| Formula | Symmetry | Case | Functional | Substitutional energy [eV] |
|---|---|---|---|---|
| T′-La2CuO4 | - | H on the O site (6-fold site), 1 in 20 | DFT-PBEsol | 2.10 |
| epsilon-Fe2N-type W2C | - | Cr on the W site, 1 in 18 | DFT-PBEsol | 0.01 |
| Zr3Ta4C7 | Cm, #8 | Hf on the Zr site (site 2 of 3), 1 in 9 | DFT-PBEsol | -0.15 |
| Zr2InN MAX phase | - | S on the N site, 1 in 8 | DFT-PBEsol | 1.44 |